Simulation summary

LiCuSb (P3m1) (non-spin-polarized) was studied in DFT-r2SCAN, where its volume equals 17.9 Å³ per atom.
Within DFT-r2SCAN, CsMg5ZnAl5Te14 (P1) is found to have a formation energy of -0.83 eV per atom.
PdIBr (P42/n) was studied in DFT-r2SCAN, where its computed least direct gap equals 1.02 eV.
Within DFT-r2SCAN, ordered Ge0.125Si0.875C (P-3m1) is found to have a formation energy of -0.18 eV per atom.
Within r2SCAN+rVV10, Na2SnBi3 (Pmn21) is found to have a width of the hyperbolic range of photon energy of 0.00 eV, a chroma C* of 1, a lightness L* of 87, a redness a* of -1, a yellowness b* of 0.0 and a least plasma energy over polarisations of 2.96 eV.
Within vdW-DF3-opt2, As3Te2 (R-3m) is found to have a volume of 25.4 Å³ per atom.
Within r2SCAN's bands fitted to HSE06's (with spin-orbit coupling), Te8S (C2) (temperature: 300, bands: hse06, carriers: holes, doping: 19) is found to have a band gap of the bands used, in HSE06 with spin-orbit coupling of 0.60 eV.
Zr3Te4Se2 (C2/m) was studied in r2SCAN+D4, where its volume equals 30.1 Å³ per atom.
Within DFT-r2SCAN, AgMg4ScS6 (Fddd) is found to have a formation energy of -1.57 eV per atom.
Within Boltzmann equation in PET-OMat, on a structure that the potential relaxed and DFT didn't, NiPd4O5 (P42/m) (temperature: 300) is found to have a mean width of the phonons, as a share of their frequency, at 300 K by the Boltzmann equation in a learned potential of 0.47 %, a share of the lattice thermal conductivity that is tunnelling between modes at 300 K by the Boltzmann equation in a learned potential of 0.78 %, a share of the heat-carrying phonons' scattering that is by four-phonon collisions at 300 K by the Boltzmann equation in a learned potential of 10.1 % and a free path beyond which half of the heat is carried at 300 K by the Boltzmann equation in a learned potential of 147.9 nm.
ordered SnAs1.5P0.5 (001) (Cm) was studied in DFT-r2SCAN, where its surface energy equals 0.10 J/m².
Within DFT-r2SCAN, Li2Ba4SrGa2P4H2S2 (Pc) is found to have a density of 3.93 g/cm³, an energy above competing phases of 42 meV/atom and a cohesive energy of 3.74 eV/atom.